Computed values

Calculations on gaseous SnCl3(OH) (name: trichloro(hydroxo)tin) with binary-encounter-Bethe (BEB) theory on G0W0 levels//ωB97X-D3(BJ) (remark: not checked against measurements) yield a total cross section for ionization by electron impact at 200 eV of 11.2 Å², a total cross section for ionization by electron impact at 500 eV of 6.49 Å² and a total cross section for ionization by electron impact at 1000 eV of 3.91 Å².

With binary-encounter-Bethe (BEB) theory on G0W0 levels//ωB97X-D3(BJ), we obtain for gaseous SiH2(OH)2 (name: dihydroxysilane) (remark: not checked against measurements) a total cross section for ionization by electron impact at 200 eV of 6.09 Å², a total cross section for ionization by electron impact at 500 eV of 3.68 Å² and a total cross section for ionization by electron impact at 1000 eV of 2.26 Å².

Calculations on gaseous C2F5CN (name: pentafluoropropionitrile) with binary-encounter-Bethe (BEB) theory on G0W0 levels//ωB97X-D3(BJ) (remark: not checked against measurements) yield a total cross section for ionization by electron impact at 200 eV of 10.2 Å², a total cross section for ionization by electron impact at 500 eV of 6.77 Å² and a total cross section for ionization by electron impact at 1000 eV of 4.31 Å².